DFT results

Q: What does PET-MAD-S 1.6 (machine-learned potential) give for Al3NbTi2 (Cmmm)?
A: The lowest optical-branch frequency at the BZ center (negative for an imaginary mode) is 209.4 cm⁻¹.

Q: What does PBEsol give for BeAg2HfTe3Se (P1)?
A: The lowest optical-branch frequency at the BZ center (negative for an imaginary mode) is 25.06 cm⁻¹.

Q: What does HSE06 give for Pt4Si (I4/m)?
A: The lowest optical-branch frequency at the BZ center (negative for an imaginary mode) is -141.5 cm⁻¹.

Q: What does LDA give for cinnabar-type mercuric oxide (+2.4% [0001] uniaxial strain)?
A: The lowest optical-branch frequency at the BZ center (negative for an imaginary mode) is 35.48 cm⁻¹.

Task: estimate the r2SCAN result for TaBa2RbO5 (Immm).
Answer: lowest optical-branch frequency at the BZ center (negative for an imaginary mode) 58.29 cm⁻¹, average lattice thermal conductivity at 300 K 3.697 W/m·K and isotropic average of the lattice thermal conductivity tensor at 300 K in the absence of isotopic disorder 3.709 W/m·K

Q: What does PET-OMat-S (machine-learned potential) give for RhRuZrSc (F-43m)?
A: The lowest optical-branch frequency at the BZ center (negative for an imaginary mode) is 159.8 cm⁻¹.

Q: What does r2SCAN give for ordered Sr0.5Ca0.5Br (R-3m) (under uniaxial strain of +3% in the [1-100] direction, other dimensions fixed)?
A: The lowest optical-branch frequency at the BZ center (negative for an imaginary mode) is 40.42 cm⁻¹.

Q: What does HSE06 give for RhCoTa (C2/m)?
A: The lowest optical-branch frequency at the BZ center (negative for an imaginary mode) is 114.3 cm⁻¹.